Within r2SCAN+rVV10, K2Cu2PuTe4 [C2/m] is found to have a states at the Fermi level of 0.49 per eV per atom. La2YSnN [P4/mmm] was studied in r2SCAN+rVV10, where its states at the Fermi level equals 0.67 per eV per atom.